Q: What does DFT (r2SCAN) give for Sc2Hf3NbN6 in C2/m, monoclinic?
A: The free-carrier plasma energy without interband screening is 4.52 eV, the unscreened plasma energy (minimum over polarisation directions) is 3.29 eV, the energy of the lowest plasmon mode is 3.04 eV, the width Δ(ħω) of the transparency band above the plasmon is 0.00 eV, the negative of the ratio of the real to the imaginary part of the permittivity at 633 nm is 2.3 and the fraction of incident sunlight absorbed by an opaque specimen is 26 %.

Q: What does DFT (r2SCAN) give for MgAg6Ga in P4/mmm, tetragonal?
A: The real part ε_1 of the complex permittivity for 633 nm light is -18 and the absorptive part ε_2 of the complex permittivity for 633 nm light is 8.3.